First-principles data

At the r2SCAN level, the 12 O atoms (those within 4 Å of the defect) at an O vacancy holding one H (charge -1; as H on metal; the missing O was bonded to 1 In, 1 Ga and 1 Zn; nearest metals Zn at 1.5 Å, In at 2.1 Å, Ga at 2.5 Å, Zn at 3.3 Å and Zn at 3.4 Å) in amorphous 5:1:3 indium-gallium-zinc oxide (remark: not checked against measurements; a learned potential made the glass; it may ionize in a larger cell; metals trap two of the electrons, and in HSE06 such forms are almost never as stable as charge +1; without the cell's charged background, about 0.2 eV higher per unit of positive charge) shows a mean initial-state ΔEB(O 1s) relative to the same atoms with no defect of -0.27 eV.
According to r2SCAN, the 12 O atoms (those within 4 Å of the defect) at an O vacancy holding one H (charge +1; as H on metal; the missing O was bonded to 2 In and 1 Zn; nearest metals Zn at 1.8 Å, In at 2.0 Å, In at 2.3 Å, In at 3.2 Å and Zn at 3.5 Å) in indium zinc oxide (amorphous, 1 In per 2 Zn) (remark: not checked against measurements; a learned potential made the glass; without the cell's charged background, about 0.2 eV higher per unit of positive charge) has a mean initial-state ΔEB(O 1s) relative to the same atoms with no defect of 0.15 eV.
According to r2SCAN, the 11 non-hydroxyl O atoms (those within 4 Å of the defect) at interstitial H (charge +1; as a hydroxyl; nearest metals Zn at 2.4 Å, In at 2.6 Å, In at 2.7 Å, In at 2.8 Å and In at 3.4 Å) in amorphous 3:1:1 indium-gallium-zinc oxide (remark: not checked against measurements; a learned potential made the glass; without the cell's charged background, about 0.2 eV higher per unit of positive charge) has a mean initial-state ΔEB(O 1s) relative to the same atoms with no defect of 0.10 eV.
At the r2SCAN level, the 13 O atoms (those within 4 Å of the defect) at an O vacancy (charge +2; the missing O was bonded to 1 In and 3 Zn; nearest metals In at 1.9 Å, Zn at 2.2 Å, Zn at 2.6 Å, Zn at 3.0 Å and Zn at 3.3 Å) in indium zinc oxide (amorphous, 1 In per 1 Zn) (remark: not checked against measurements; a learned potential made the glass; includes a lasting rearrangement of the glass; without the cell's charged background, about 0.2 eV higher per unit of positive charge) shows a mean initial-state ΔEB(O 1s) relative to the same atoms with no defect of 0.23 eV.